Simulation summary

hafnium orthosilicate (space group Cmmm, #65), $\mathrm{P_{O}}$ (next to 1 Si), 25% P doping by GGA-PBEsol -> a 7.783 Å, unit cell dimension b 6.490 Å, unit-cell edge length c 2.830 Å, average distance from the dopant atom to the nearest neighboring atom 2.341 Å, relative change in volume per atom 17.38 %
Hf$_3$GeO$_8$ (space group P-43m, #215), $\mathrm{Zr_{Hf}}$, 16.7% Zr doping by GGA-PBE -> a 5.081 Å, average bond length at the dopant site (8 nearest neighbors) 2.236 Å, relative change in volume per atom 0.236 %
SbNbS4 (space group P-6m2) by rVV10 -> a 3.502 Å, unit-cell edge length c 12.32 Å
HfZr$_2$TiN$_2$ (space group Amm2, #38), $\mathrm{B_{N}}$ (next to 2 Hf, 2 Ti and 2 Zr), 1-in-8 replacement by GGA-PBEsol -> a 3.234 Å, unit cell dimension b 7.658 Å, unit-cell edge length c 7.221 Å, average bond length at the dopant site (6 nearest neighbors) 2.290 Å, relative change in volume per atom 1.800 %